Compound; Symmetry; Case; Functional; Remark; Result
Al₁₉Ir₆; C2/m; -; r2SCAN, harmonic; -; "lowest Γ-point optical phonon frequency (r2SCAN, negative if imaginary) 28 cm-1; highest q = 0 phonon frequency from the analytic part of the r2SCAN dynamical matrix 508 cm-1; lowest phonon frequency at cell-doubling wave vectors from r2SCAN (negative values denote imaginary modes) -47 cm-1; largest imaginary phonon frequency (r2SCAN, given as negative, 0 if none) -47 cm-1; r²SCAN maximum phonon frequency ω_max 508 cm-1"
NbCu₂KS₄; Ama2; -; DFT (r2SCAN); -; ΔHf -1.00 eV per atom
Cu₇Ni₅; Cmmm; -; DFT (r2SCAN); the magnetic order is undecided; magnetization M 0.19 Bohr magnetons per atom
ReBa₃N₃; P6₃/m; -; DFT (r2SCAN); -; ΔHf -0.83 eV per atom
Ni₇BiS₁₆; R-3; -; DFT (r2SCAN); -; "highest magnetic moment on any atom 1.37 μB; volume magnetization μ0M 0.06 T; energetic preference for ferromagnetism over the lowest-lying alternative ordering -91 meV per magnetic atom"
TmTi2Pd9; P4/mmm; (001) surface; DFT (r2SCAN); -; ΔE_H* (r2SCAN) -0.72 eV
CuTi2S4; R-3m; (01-12) surface; DFT (r2SCAN); -; "ΔE_H* (r2SCAN) 0.33 eV; ΔE_Cl* (r2SCAN) -1.12 eV; r2SCAN-calculated ΔΔE_ads(H − Cl) 1.45 eV"
AgSbN₂; I-42d; -; DFT (r2SCAN); -; "shear modulus of elasticity 28 GPa; E-modulus 79 GPa"
Pt₄Ni₄Fe (411); I4/mmm; -; DFT (r2SCAN); -; specific surface energy 2.08 J/m^2
In₁₆MnZn₇O₃₂; P-43m; -; r2SCANh; -; "density 6.71 g/cc; decomposition energy ΔEd (compound minus competing phases) 29 meV per atom"
TeS₄O₁₄; P2₁/c; -; r2SCAN+rVV10; -; B0 21 GPa
orthorhombic CoMnGe (201); -; -; DFT (r2SCAN); -; specific surface energy 1.58 J/m^2
PbSr₇Ba₂₄O₃₂; R3m; -; DFT (r2SCAN); -; B0 73 GPa
SnTbGe (010); Cmcm; -; DFT (r2SCAN); -; r2SCAN-calculated energy of nondissociative adsorption of N₂ -0.53 eV
HgAgTlSe₃; Cm; -; r2SCAN+rVV10; -; minimum anti-site pair energy 0.04 eV
α-zirconium (10-11); -; -; the study of adsorption in HSE06+D4 (starting from r2SCAN's structures); -; energy of adsorption of CO from the D4-corrected HSE06 hybrid functional -4.31 eV